First-principles data

| Crystal | Space group | Functional | Result |
|---|---|---|---|
| CrRu5Si4 (chromium ruthenium silicide) | P4/mmm, no. 123 | r²SCAN | mean atoms-in-molecules (AIM) basin volume for Cr 10.3 Å3; mean atoms-in-molecules (AIM) basin volume for Ru 15.5 Å3; mean atoms-in-molecules (AIM) basin volume for Si 9.4 Å3 |
| Ag1 I6 Na2 Sb1 | R3, no. 146 | r²SCAN+rVV10 | mean atoms-in-molecules (AIM) basin volume for Na 10.1 Å3; mean atoms-in-molecules (AIM) basin volume for Ag 21.0 Å3; mean atoms-in-molecules (AIM) basin volume for Sb 23.5 Å3; mean atoms-in-molecules (AIM) basin volume for I 49.0 Å3 |
| TaNbW2S8 (tantalum niobium tungsten sulfide) | Pmm2, no. 25 | r²SCAN+rVV10 | mean atoms-in-molecules (AIM) basin volume for Ta 12.1 Å3; mean atoms-in-molecules (AIM) basin volume for Nb 12.0 Å3; mean atoms-in-molecules (AIM) basin volume for W 13.3 Å3; mean atoms-in-molecules (AIM) basin volume for S 21.9 Å3 |
| C1 Hf5 N4 | R-3m, no. 166 | r²SCAN | mean atoms-in-molecules (AIM) basin volume for Hf 11.1 Å3; mean atoms-in-molecules (AIM) basin volume for C 13.3 Å3; mean atoms-in-molecules (AIM) basin volume for N 12.3 Å3 |
| cerium oxide fluoride (CeOF) | P4/nmm, no. 129 | r²SCAN+U | mean atoms-in-molecules (AIM) basin volume for Ce 17.8 Å3; mean atoms-in-molecules (AIM) basin volume for O 14.6 Å3; mean atoms-in-molecules (AIM) basin volume for F 14.6 Å3 |
| LiPbGaF6 | P312 | r²SCAN | mean atoms-in-molecules (AIM) basin volume for Li 2.9 Å3; mean atoms-in-molecules (AIM) basin volume for Pb 22.1 Å3; mean atoms-in-molecules (AIM) basin volume for Ga 6.5 Å3; mean atoms-in-molecules (AIM) basin volume for F 14.9 Å3 |
| As4 Ca8 H2 O1 | I4/mmm, no. 139 | r²SCAN | mean atoms-in-molecules (AIM) basin volume for Ca 14.1 Å3; mean atoms-in-molecules (AIM) basin volume for H 9.7 Å3; mean atoms-in-molecules (AIM) basin volume for As 43.1 Å3; mean atoms-in-molecules (AIM) basin volume for O 14.9 Å3 |
| IrGe2 (iridium germanide) | C2/m, no. 12 | r²SCAN | mean atoms-in-molecules (AIM) basin volume for Ir 19.4 Å3; mean atoms-in-molecules (AIM) basin volume for Ge 14.9 Å3 |